[DFT (r2SCAN)] tetragonal Mg2RhAu4 in #139, neutral antisite Au on the Mg sublattice (Au_Mg), vs. pure elements, 28 atoms/cell: E_f = 1.70 eV
[rVV10] triclinic In7GaSe6S2 in #1, neutral antisite Ga on the In sublattice (Ga_In) (site 6 of 7), vs. pure elements, 32 atoms/cell: E_f = -0.02 eV
[DFT-PBEsol] orthorhombic TiTaW14 in #65, neutral W vacancy (V_W) (site 3 of 6), vs. pure elements, 32 atoms/cell: E_f = 3.81 eV
[DFT-PBEsol] trigonal SrRhO6At in #149, neutral H interstitial (H_i), vs. pure elements, 27 atoms/cell (remark: doubtful: the cell isn't fully relaxed): E_f = 2.23 eV
[DFT-PBEsol] tetragonal CaRuFeP2 in #119, neutral P vacancy (V_P), vs. pure elements, 25 atoms/cell: E_f = 4.54 eV
[BLYP] rhombohedral Ga4Al3Sb7 in #146, neutral antisite Al on the Sb sublattice (Al_Sb) (next to 1 Al and 3 Ga), vs. pure elements, 28 atoms/cell (remark: doubtful: it includes the strain energy of another functional's geometry): E_f = 1.10 eV
[hybrid DFT (HSE06)] YRh4Ga2Al in R-3m, neutral Rh-on-Ga antisite, 32-atom cell, from the pure elements (remark: doubtful: it includes the strain energy of another functional's geometry): E_f = 1.86 eV
[DFT (r2SCAN)] Sr3Zn8Ga3 in C2/m, neutral Zn vacancy (6-fold site), 28-atom cell, from the pure elements: E_f = 0.61 eV
[hybrid DFT (HSE06)] monoclinic BaZrSiO5 in #15, neutral O vacancy (V_O) (site 2 of 3), vs. pure elements, 32 atoms/cell: E_f = 6.27 eV
[r²SCAN-L] orthorhombic HfZrTi2Si8 in #25, neutral antisite Zr on the Hf sublattice (Zr_Hf), vs. pure elements, 48 atoms/cell (remark: doubtful: it includes the strain energy of another functional's geometry): E_f = -0.28 eV
[MACE-MPA-0 (machine-learned potential)] tetragonal Nb5In in #123, neutral Nb vacancy (V_Nb) (next to 14 Nb), 24-atom supercell, In-rich conditions: E_f = 3.26 eV
[DFT (r2SCAN)] CaRh2Ge2 in I4/mmm, neutral Ge interstitial, 25-atom cell, from the pure elements: E_f = 3.83 eV